{"formula": "wurtzite ZnS", "sg": "P63mc", "xc": "DFT-r2SCAN", "lowest optical phonon frequency at Γ (imaginary shown as negative) [cm^-1]": 71.91}
{"formula": "BiTaO4 (bismuth tantalate)", "sg": "I4_1/a", "xc": "HISS", "lowest optical phonon frequency at Γ (imaginary shown as negative) [cm^-1]": 50.52}
{"formula": "hcp nickel", "case": "[1-100], [11-20] shear strain component = +1.5%", "xc": "CHGNet 0.3.0 (machine-learned potential)", "lowest optical phonon frequency at Γ (imaginary shown as negative) [cm^-1]": 159.1}
{"formula": "Na3H2At", "sg": "I4/mmm", "xc": "PET-MAD-S 1.6+D3(BJ) (machine-learned potential)", "lowest optical phonon frequency at Γ (imaginary shown as negative) [cm^-1]": 69.18}
{"formula": "In3Ga3AlP7", "sg": "R3m", "xc": "SevenNet-l3i5 (machine-learned potential)", "lowest optical phonon frequency at Γ (imaginary shown as negative) [cm^-1]": 35.34}
{"formula": "Ge3S2BrCl", "sg": "Cm", "xc": "DFT (LDA)", "lowest optical phonon frequency at Γ (imaginary shown as negative) [cm^-1]": 23.55}
{"formula": "Ba2AgCuTe2F2", "sg": "P-4m2", "case": "at 2 GPa", "xc": "DFT-PBEsol", "lowest optical phonon frequency at Γ (imaginary shown as negative) [cm^-1]": 10.57}
{"formula": "magnetite (iron(II,III) oxide)", "sg": "Fd-3m", "case": "under uniaxial strain of -3% in the [001] direction", "xc": "DFT-r2SCAN", "lowest optical phonon frequency at Γ (imaginary shown as negative) [cm^-1]": 128.8}